Computed values

At the r2SCAN+rVV10 level, monoclinic CsAsS2 (C2/c, no. 15) shows a calculated minimum direct band gap of 2.10 eV.

According to hybrid DFT (HSE06), monoclinic C16H16ClNO2S2 (Pc, no. 7) has a calculated minimum direct band gap of 3.00 eV and a calculated band gap with SOC of 2.93 eV.